PET-OMat-S (machine-learned potential) gives a (112̄0)-oriented surface of Co₃Ni₂Ag (P6̄m2) (t_film = 7.6 Å) a surface energy γ of 1.78 J m-2.

PBEsol predicts that a (112̄0)-oriented surface of Y₃PdAg₂ (P3̄m1) (t_film = 7.5 Å) has a surface energy γ of 1.12 J m-2.

HSE06 gives a (101̄0)-oriented surface of WRh₅ (P6̄2m) (t_film = 16.3 Å) (remark: doubtful: it includes the strain energy of another functional's geometry) a surface energy γ of 2.77 J m-2.

r2SCAN predicts that a (110)-oriented surface of GaInAs₂ (Pmc2₁) (t_film = 7.2 Å) has a surface energy γ of 0.51 J m-2.